Computed values

When hexagonal TiTe₂ (P6₃mc) (+4.5% biaxial strain in (0001), no Poisson relaxation) is calculated with HSE06+D3(BJ), the lowest Γ-point phonon frequency excluding acoustic modes (imaginary reported as negative) is 25.38 cm-1.
We ran r2SCAN on tetragonal CsKSe (P4₂/mmc) (at the lattice parameters of CsKS) and found that its lowest Γ-point phonon frequency excluding acoustic modes (imaginary reported as negative) is 44.14 cm-1.
When monoclinic LaSeO₃H (P2₁/m) (at the lattice parameters of LaSeO₃F) is calculated with HSE06, the lowest Γ-point phonon frequency excluding acoustic modes (imaginary reported as negative) is 40.50 cm-1.
We ran r2SCAN on orthorhombic Ga₂Al₂As₃Sb (Cmm2) (ε_[010] = +2%, uniaxial) and found that its lowest Γ-point phonon frequency excluding acoustic modes (imaginary reported as negative) is 74.24 cm-1.
We ran PBEsol on SrHfO3 (R3c) (on the lattice of SrTiO3) and found that its lowest Γ-point phonon frequency excluding acoustic modes (imaginary reported as negative) is -98.82 cm-1, its direction-averaged optical dielectric constant is 4.545, its isotropically averaged refractive index n(λ → ∞) is 2.132 and its optical birefringence (extraordinary minus ordinary) is -0.040.
We ran SevenNet-l3i5 (machine-learned potential) on tetragonal BaPdPbSi₂ (I4mm) and found that its lowest Γ-point phonon frequency excluding acoustic modes (imaginary reported as negative) is 46.00 cm-1.
When monoclinic Hf₅Se (C2/m) (at the lattice parameters of Hf₅Te) is calculated with MACE-MPA-0 (machine-learned potential) (remark: doubtful: it relaxed to a cell whose proportions differ from the given one's by over 8%), the lowest Γ-point phonon frequency excluding acoustic modes (imaginary reported as negative) is -45.45 cm-1.
When rhombohedral LaCo₂Ga (R3̄m) is calculated with HSE06, the lowest Γ-point phonon frequency excluding acoustic modes (imaginary reported as negative) is 65.34 cm-1.
When antiperovskite Ti₃InN is calculated with LDA, the lowest Γ-point phonon frequency excluding acoustic modes (imaginary reported as negative) is 171.9 cm-1.
We ran PBEsol on tetragonal RaAgSF (P4/nmm) and found that its lowest Γ-point phonon frequency excluding acoustic modes (imaginary reported as negative) is 47.16 cm-1.
When monoclinic Ge₃S₅Se (Cm) is calculated with rVV10, the lowest Γ-point phonon frequency excluding acoustic modes (imaginary reported as negative) is 60.83 cm-1.
When C54 TiGe2 (Fddd) (-1.5% uniaxial strain along [001]) is calculated with r2SCAN, the lowest Γ-point phonon frequency excluding acoustic modes (imaginary reported as negative) is 96.13 cm-1.
We ran PET-OMat-S (machine-learned potential) on monoclinic InB₃Sb₄ (Cm) and found that its lowest Γ-point phonon frequency excluding acoustic modes (imaginary reported as negative) is 35.04 cm-1.
We ran WC on hexagonal ZrTe (P6̄m2) (ε_[112̄0] = +1.5%, uniaxial) and found that its lowest Γ-point phonon frequency excluding acoustic modes (imaginary reported as negative) is 200.1 cm-1.
We ran PBEsol on orthorhombic Ba₄ZnCd (Cmmm) (-4.5% biaxial strain in (001), no Poisson relaxation) and found that its lowest Γ-point phonon frequency excluding acoustic modes (imaginary reported as negative) is 32.22 cm-1.
When monoclinic La₆Te₄SO (C2/m) (external pressure of 8 GPa) is calculated with PET-MAD-S 1.6 (machine-learned potential), the lowest Γ-point phonon frequency excluding acoustic modes (imaginary reported as negative) is 49.93 cm-1.
We ran PBEsol on trirutile MgBi₂O₆ (ε_[001] = +3%, uniaxial) and found that its lowest Γ-point phonon frequency excluding acoustic modes (imaginary reported as negative) is 66.03 cm-1.
We ran PET-OMat-S (machine-learned potential) on trigonal RuCoNiAl₃ (P3m1) and found that its lowest Γ-point phonon frequency excluding acoustic modes (imaginary reported as negative) is 188.9 cm-1.
We ran GFN1-xTB (tight binding) on trigonal SnGe (P3̄m1) and found that its lowest Γ-point phonon frequency excluding acoustic modes (imaginary reported as negative) is 15.97 cm-1.
When cubic Lu₃Zr (Pm3̄m) is calculated with PBEsol, the lowest Γ-point phonon frequency excluding acoustic modes (imaginary reported as negative) is 93.39 cm-1, the λ is 0.595 and the electron mean free path at 300 K is 2.725 nm.
When tetragonal AuZn₂Ga (P4/mmm) is calculated with HSE06, the lowest Γ-point phonon frequency excluding acoustic modes (imaginary reported as negative) is 68.07 cm-1.
When tetragonal HfAu₄ (I4/m) (ε_[001] = +0.5%, uniaxial) is calculated with r2SCAN, the lowest Γ-point phonon frequency excluding acoustic modes (imaginary reported as negative) is 71.47 cm-1.
We ran PBEsol on monoclinic InAl₃P₂Sb₂ (C2) and found that its lowest Γ-point phonon frequency excluding acoustic modes (imaginary reported as negative) is 66.05 cm-1.
We ran HSE06 on orthorhombic BaAu₂P₄ (Fddd) (+1% (010) biaxial strain) and found that its lowest Γ-point phonon frequency excluding acoustic modes (imaginary reported as negative) is 15.65 cm-1.
We ran PBEsol on anatase-type ZrO₂ (external pressure of 12 GPa) and found that its lowest Γ-point phonon frequency excluding acoustic modes (imaginary reported as negative) is 76.94 cm-1.
We ran r2SCAN on hexagonal NiB₂ (P6₃/mmc) and found that its lowest Γ-point phonon frequency excluding acoustic modes (imaginary reported as negative) is 214.6 cm-1.
When orthorhombic Zn₄SSe₂Te (Pmm2) (+2.4% shear, axes [100] and [010]) is calculated with HSE06, the lowest Γ-point phonon frequency excluding acoustic modes (imaginary reported as negative) is 53.25 cm-1.
We ran HSE06 on trigonal Cd₂OSe (P3m1) (external pressure of 1 GPa) and found that its lowest Γ-point phonon frequency excluding acoustic modes (imaginary reported as negative) is 37.72 cm-1.
We ran Stillinger-Weber (force field) on orthorhombic HgZn₂SeTe₂ (Imm2) and found that its lowest Γ-point phonon frequency excluding acoustic modes (imaginary reported as negative) is 66.31 cm-1.
We ran HSE06 on tetragonal BaZn₂GeAl (I4mm) and found that its lowest Γ-point phonon frequency excluding acoustic modes (imaginary reported as negative) is 76.69 cm-1.
We ran HSE06 on monoclinic AgSbS (C2/m) (external pressure of 3 GPa) and found that its lowest Γ-point phonon frequency excluding acoustic modes (imaginary reported as negative) is 31.92 cm-1.
When orthorhombic V₂Al (Cmcm) (+3% biaxial strain in (010), no Poisson relaxation) is calculated with PET-MAD-S 1.6 (machine-learned potential), the lowest Γ-point phonon frequency excluding acoustic modes (imaginary reported as negative) is 143.0 cm-1.